Simulation summary

[HSE06 with spin-orbit coupling] AuGeTe in P213: theoretical band gap = 0.00 eV
[HSE06 hybrid DFT] La2Hg3O6 in R-3c: theoretical band gap = 3.97 eV
[DFT (PBEsol)] AuTi5N4 in P63/mmc: theoretical band gap = 0.00 eV
[HSE06 hybrid DFT] Na3La2(BO3)3 in Amm2: theoretical band gap = 5.49 eV
[HSE06 hybrid DFT] Ba2TeF2 in I4/mmm: theoretical band gap = 3.20 eV
[HSE06 hybrid DFT] Th2N2Te in I4/mmm: theoretical band gap = 2.34 eV
[HSE06+D3] Cs2Cd2S3 in C2/m: theoretical band gap = 2.55 eV
[r2SCAN+rVV10] Tb6HgSe4 in Cmcm (remark: 4f levels left out): theoretical band gap = 0.00 eV
[revTPSS] HoCoSi in Pnma (remark: 4f levels left out): theoretical band gap = 0.00 eV
[HSE06 hybrid DFT] BaCdP in C2/m: theoretical band gap = 0.87 eV
[r2SCAN meta-GGA] Hf36ZnSi17C18 in P-6m2: theoretical band gap = 0.00 eV
[HSE06 hybrid DFT] ordered Cu2Hg0.6Zn0.4SnS4 in C2: theoretical band gap = 0.98 eV